Relaxed structures from a DFT study of C on O's site next to Ga on Al's site in Al2O3 (R-3c)

They can include metastable forms, forms that only their symmetry keeps from distorting, and reference structures, such as a clean host or a free molecule. Many lattices were held, and may come from another functional. Learned potentials proposed many of the starting structures, and made any amorphous part.

A supercell with the defect (75 Al, 1 C, 1 Ga and 113 O atoms, net moment 2 μB), relaxed in HSE06:
190
Lattice="4.7596 10.9917 -4.3321 7.1393 -9.6178 -4.3321 -11.8989 -1.374 -4.3321" pbc="T T T"
Al 0 -0.004 -11.091
Al 0.007 -2.754 -10.601
Al -2.373 1.375 -10.596
Al 2.38 1.375 -10.593
O -3.111 -5.384 -9.751
O -0.916 -4.129 -9.76
O -3.095 -2.864 -9.767
O 1.658 -2.866 -9.753
O -0.714 -1.267 -9.784
O -3.305 0.003 -9.77
O 1.47 -0.005 -9.757
O -0.708 1.276 -9.782
O -0.923 4.126 -9.753
O 4.034 -1.265 -9.748
O 6.21 0.004 -9.735
O 4.023 1.261 -9.739
O -3.105 2.857 -9.746
O 1.653 2.857 -9.749
O -3.112 5.382 -9.746
Al -4.76 -5.494 -8.905
Al 0.003 -5.491 -8.907
Al -2.368 -1.364 -8.931
Al 2.39 -1.383 -8.907
Al 7.138 -1.376 -8.903
Al -4.757 2.748 -8.903
Al 4.749 2.749 -8.892
Al 0.005 2.752 -8.919
Al -2.386 6.871 -8.906
Al 0.036 0 -8.463
Al -4.76 -8.242 -8.424
Al -2.381 -4.129 -8.438
Al 2.389 -4.126 -8.429
Al -4.761 -0.009 -8.43
Al 4.762 0.002 -8.415
Al 9.52 0 -8.427
Al -2.379 4.131 -8.433
Al 2.379 4.117 -8.422
Al -4.758 8.241 -8.426
O -3.869 -1.419 -7.667
O -1.607 -0.077 -7.705
O -3.836 -9.621 -7.592
O -6.411 -8.353 -7.586
O -1.667 -8.351 -7.578
O -4.034 -6.759 -7.582
O 0.714 -6.75 -7.569
O -6.219 -5.495 -7.585
O -1.462 -5.494 -7.58
O 3.303 -5.494 -7.575
O -4.032 -4.24 -7.589
O 0.741 -4.242 -7.587
O 5.491 -4.234 -7.582
O -1.602 -2.658 -7.623
O -6.419 -2.636 -7.581
O 3.12 -2.64 -7.588
O 7.869 -2.637 -7.586
O 0.944 -1.378 -7.596
O 5.684 -1.376 -7.583
O 10.446 -1.378 -7.596
O -6.41 -0.11 -7.576
O 3.115 -0.113 -7.578
O 7.868 -0.112 -7.586
O -4.016 1.471 -7.573
O 0.739 1.489 -7.59
O 5.486 1.489 -7.575
O 10.249 1.487 -7.592
O -6.211 2.742 -7.577
O 3.301 2.749 -7.576
O -1.441 2.766 -7.599
O 8.062 2.751 -7.58
O -4.024 4 -7.58
O 0.732 4.011 -7.581
O 5.484 4.014 -7.567
O -6.407 5.603 -7.586
O -1.651 5.607 -7.581
O 3.107 5.606 -7.58
O -3.838 6.865 -7.583
O 0.919 6.864 -7.571
O -6.406 8.129 -7.595
O -1.657 8.132 -7.576
O -4.033 9.729 -7.581
Al -2.314 1.374 -6.823
Al -7.137 -6.869 -6.742
Al -2.389 -6.865 -6.735
Al 2.36 -6.844 -6.708
Al 0.046 -2.761 -6.749
Al -4.766 -2.749 -6.749
Al 4.765 -2.748 -6.739
Al 9.522 -2.746 -6.748
Al -7.144 1.375 -6.734
Al 2.384 1.372 -6.738
Al 7.141 1.374 -6.74
Al -4.757 5.487 -6.741
Al -0.001 5.494 -6.737
Al 4.757 5.498 -6.733
Al -2.391 9.612 -6.726
Al -4.763 -5.491 -6.259
Al -0.011 -5.497 -6.256
Al 4.76 -5.492 -6.25
Al -7.145 -1.373 -6.257
Al 2.39 -1.373 -6.258
Al 7.143 -1.372 -6.258
Al -9.524 2.751 -6.259
Al 0.012 2.751 -6.264
Al -2.378 6.868 -6.261
Al 2.375 6.871 -6.256
Al 7.138 6.869 -6.256
Al 2.375 -9.602 -6.209
Ga -2.32 -1.431 -6.25
Al -4.752 2.731 -6.248
Al 4.763 2.75 -6.249
O 4.031 -9.727 -5.406
O 1.636 -8.124 -5.382
O 6.407 -8.132 -5.422
O -0.927 -6.87 -5.409
O 3.835 -6.857 -5.399
O -3.113 -5.62 -5.413
O 1.644 -5.605 -5.407
O 6.412 -5.607 -5.415
O -5.509 -4.018 -5.419
O -0.726 -4.012 -5.417
O 4.038 -4.01 -5.412
O -3.342 -2.835 -5.412
O 1.491 -2.767 -5.423
O -8.069 -2.747 -5.414
O 6.22 -2.746 -5.417
O -10.251 -1.485 -5.418
O -5.507 -1.489 -5.399
O -0.612 -1.51 -5.413
O 4.035 -1.485 -5.416
C -3.169 0.042 -5.402
O -7.878 0.114 -5.412
O 1.659 0.116 -5.415
O 6.399 0.115 -5.431
O -10.445 1.373 -5.418
O -5.72 1.396 -5.392
O -0.934 1.361 -5.437
O 3.839 1.378 -5.411
O -7.883 2.645 -5.411
O -3.106 2.631 -5.406
O 1.651 2.636 -5.414
O 6.413 2.638 -5.409
O -5.482 4.227 -5.416
O -0.727 4.228 -5.416
O 4.03 4.234 -5.409
O -3.298 5.492 -5.418
O 1.458 5.494 -5.413
O 6.218 5.495 -5.411
O -0.73 6.755 -5.414
O 4.029 6.758 -5.421
O 1.65 8.356 -5.416
O 6.41 8.353 -5.418
O 3.833 9.618 -5.424
Al 4.759 -8.238 -4.57
Al -2.377 -4.145 -4.564
Al 2.391 -4.126 -4.569
Al -9.527 -0.004 -4.575
Al 0.003 0.011 -4.573
Al 4.76 0.001 -4.573
Al -2.375 4.13 -4.572
Al 2.38 4.122 -4.571
Al 4.759 8.243 -4.581
Al -4.875 0.027 -4.479
Al 2.374 -6.871 -4.075
Al -4.766 -2.755 -4.092
Al 0.014 -2.751 -4.091
Al 4.759 -2.746 -4.092
Al -7.176 1.401 -4.085
Al 2.382 1.374 -4.091
Al 0.003 5.497 -4.091
Al 4.762 5.492 -4.089
Al -2.432 1.42 -4.028
O -1.655 -2.854 -3.262
O -1.477 0.006 -3.262
O 0.722 1.264 -3.255
O 3.109 5.383 -3.252
O 3.107 -5.383 -3.244
O 0.924 -4.123 -3.247
O 3.11 -2.86 -3.246
O -4.061 -1.266 -3.218
O 0.73 -1.259 -3.241
O -6.256 0.019 -3.222
O 3.3 0.002 -3.248
O -4.07 1.292 -3.168
O -1.651 2.87 -3.239
O 3.106 2.86 -3.247
O 0.921 4.121 -3.249
Al -2.392 -1.374 -2.411
Al 2.379 -1.374 -2.406
Al 0.003 2.749 -2.402
Al -0.001 -0.003 -1.926

A supercell with the defect (75 Al, 1 C, 1 Ga and 113 O atoms), relaxed in HSE06:
190
Lattice="4.7596 10.9917 -4.3321 7.1393 -9.6178 -4.3321 -11.8989 -1.374 -4.3321" pbc="T T T"
Al 0.002 -0.014 -11.098
Al 0.015 -2.762 -10.606
Al -2.369 1.358 -10.586
Al 2.387 1.37 -10.596
O -3.114 -5.389 -9.752
O -0.913 -4.133 -9.765
O -3.085 -2.874 -9.781
O 1.659 -2.87 -9.754
O -0.704 -1.277 -9.795
O 4.039 -1.263 -9.751
O 1.481 -0.014 -9.764
O -0.697 1.27 -9.79
O 1.662 2.854 -9.752
O -0.931 4.104 -9.753
O -3.297 0.002 -9.721
O 6.217 0.01 -9.741
O 4.031 1.263 -9.735
O -3.124 2.815 -9.703
O -3.124 5.356 -9.743
Al -4.812 2.848 -8.982
Al -4.762 -5.502 -8.907
Al -0.002 -5.493 -8.905
Al -2.342 -1.388 -8.91
Al 2.4 -1.39 -8.91
Al 7.139 -1.368 -8.907
Al 0.02 2.738 -8.921
Al 4.755 2.751 -8.888
Al -2.394 6.85 -8.907
Al 0.065 -0.006 -8.475
Al -4.764 -8.251 -8.427
Al -2.388 -4.13 -8.434
Al 2.379 -4.122 -8.416
Al -4.747 -0.078 -8.381
Al 4.772 0.009 -8.415
Al 9.517 -0.002 -8.441
Al -2.365 4.103 -8.423
Al 2.389 4.118 -8.426
Al -4.758 8.232 -8.43
O -3.881 -1.512 -7.705
O -1.553 -0.093 -7.711
O -3.837 -9.628 -7.596
O -6.419 -8.36 -7.578
O -1.664 -8.357 -7.577
O -4.038 -6.775 -7.579
O 0.709 -6.744 -7.563
O -6.228 -5.507 -7.587
O -1.468 -5.497 -7.58
O -4.041 -4.266 -7.589
O 0.727 -4.232 -7.584
O 5.501 -4.219 -7.581
O -6.436 -2.655 -7.589
O -1.624 -2.66 -7.621
O 3.123 -2.637 -7.587
O 7.876 -2.633 -7.589
O 0.952 -1.379 -7.598
O 5.689 -1.37 -7.584
O 10.452 -1.381 -7.61
O -6.409 -0.129 -7.563
O 3.127 -0.112 -7.579
O 7.876 -0.109 -7.579
O 0.769 1.495 -7.606
O 5.501 1.498 -7.554
O 10.244 1.48 -7.592
O -6.148 2.706 -7.588
O 8.059 2.745 -7.563
O -1.413 2.757 -7.598
O 3.317 2.754 -7.572
O -4.019 3.913 -7.589
O 0.746 4.022 -7.58
O -6.395 5.588 -7.586
O -1.656 5.59 -7.578
O 3.107 5.608 -7.582
O -3.845 6.84 -7.591
O 0.914 6.863 -7.571
O -6.405 8.121 -7.605
O -1.663 8.115 -7.575
O -4.032 9.72 -7.582
O 3.296 -5.468 -7.547
O 5.498 4.016 -7.546
O -3.912 1.092 -7.077
Al -4.79 -2.788 -6.751
Al 0.003 -2.738 -6.755
Al -7.14 -6.873 -6.745
Al -2.387 -6.87 -6.738
Al 2.361 -6.845 -6.717
Al 4.767 -2.741 -6.74
Al 9.527 -2.743 -6.744
Al -2.11 1.337 -6.74
Al -7.137 1.367 -6.721
Al 2.402 1.369 -6.74
Al 7.156 1.365 -6.718
Al -4.751 5.462 -6.729
Al 0 5.506 -6.734
Al 4.748 5.514 -6.745
Al -2.386 9.608 -6.73
Al -4.764 -5.513 -6.261
Al -0.013 -5.488 -6.258
Al -7.166 -1.391 -6.255
Al 2.383 -1.373 -6.263
Al 7.15 -1.376 -6.256
Al -9.529 2.744 -6.251
Al 0.076 2.8 -6.258
Al -2.379 6.87 -6.262
Al 2.371 6.885 -6.259
Al 7.139 6.894 -6.282
Al 2.372 -9.592 -6.247
Al 4.752 -5.499 -6.249
Ga -2.438 -1.376 -6.21
Al -4.714 2.705 -6.176
Al 4.778 2.749 -6.235
C -3.316 0.24 -5.639
O 4.025 -9.724 -5.42
O 1.636 -8.123 -5.385
O 6.398 -8.137 -5.425
O -0.922 -6.866 -5.404
O 3.829 -6.859 -5.39
O -3.115 -5.628 -5.413
O 1.638 -5.603 -5.402
O 6.406 -5.61 -5.413
O -5.521 -4.052 -5.42
O -0.738 -4.006 -5.418
O 4.032 -4.01 -5.409
O -8.084 -2.768 -5.416
O -3.364 -2.848 -5.409
O 1.467 -2.751 -5.425
O 6.22 -2.748 -5.419
O -10.257 -1.489 -5.423
O -5.554 -1.544 -5.403
O -0.67 -1.486 -5.423
O 4.03 -1.489 -5.421
O -7.89 0.103 -5.415
O 1.667 0.12 -5.417
O 6.4 0.115 -5.43
O -10.451 1.369 -5.417
O -5.767 1.407 -5.36
O -0.816 1.428 -5.435
O 3.856 1.377 -5.405
O -7.891 2.649 -5.414
O 1.693 2.651 -5.415
O -3.077 2.766 -5.378
O -5.48 4.223 -5.411
O 4.053 4.239 -5.396
O -0.698 4.256 -5.413
O -3.299 5.51 -5.418
O 1.475 5.503 -5.409
O 6.196 5.543 -5.432
O -0.726 6.765 -5.417
O 4.023 6.764 -5.424
O 1.645 8.367 -5.423
O 6.399 8.355 -5.43
O 3.828 9.63 -5.443
O 6.455 2.647 -5.338
Al 4.751 -8.244 -4.574
Al -2.386 -4.145 -4.57
Al 2.373 -4.12 -4.584
Al -9.531 -0.009 -4.579
Al 0.001 0.023 -4.579
Al 4.758 -0.011 -4.572
Al 2.396 4.131 -4.562
Al -2.351 4.176 -4.553
Al 4.752 8.25 -4.592
Al -4.874 -0.024 -4.547
Al 2.377 -6.873 -4.08
Al -4.779 -2.768 -4.099
Al 4.752 -2.758 -4.099
Al -0.006 -2.74 -4.106
Al -7.17 1.394 -4.077
Al 2.387 1.378 -4.089
Al -2.483 1.45 -4.141
Al 0.02 5.505 -4.092
Al 4.753 5.497 -4.08
O 0.915 -4.113 -3.261
O -1.665 -2.851 -3.265
O 3.1 -2.86 -3.252
O -4.054 -1.261 -3.262
O 0.714 -1.25 -3.252
O -1.515 0.022 -3.333
O 3.294 -0.004 -3.25
O 3.102 -5.388 -3.235
O -6.251 0.001 -3.233
O -4.074 1.296 -3.19
O 0.728 1.265 -3.247
O -1.657 2.875 -3.241
O 3.119 2.861 -3.244
O 0.929 4.122 -3.248
O 3.118 5.381 -3.248
Al -2.397 -1.352 -2.437
Al 2.362 -1.37 -2.411
Al -0.012 2.75 -2.413
Al -0.005 0.008 -1.938
